DFT-HSE06 gives B4PAs2Sb (Pmm2) (+1% biaxial strain in the (100) plane) a computed bandgap of 1.29 eV.

DFT-HSE06 gives La2NScSn (P4/mmm) a computed bandgap of 0.00 eV.

DFT-HSE06 predicts that O8PbSiSn2 (Imm2) (using the Sn2GeSiO8 cell parameters) has a computed bandgap of 3.32 eV.

GW (G₀W₀@r²SCAN) predicts that KPSr (R-3m) has a computed bandgap of 1.46 eV.